First-principles data

With LAK on r2SCAN geometries, we obtain for GaAlAs2 (P-4m2) with a substitutional Be concentration of 6.8×10²⁰/cm³ (6.25% of Al lattice sites) (ordered alloy, periodic array of neutral dopants, at the undoped r2SCAN lattice, no spin-orbit coupling) (remark: the same calculation in HSE06 missed its lab check) an energy upshift ΔE of the fundamental absorption edge of 0.186 eV, a m*_opt (holes) of 0.500 mₑ and an unscreened plasma frequency of 1.37 eV.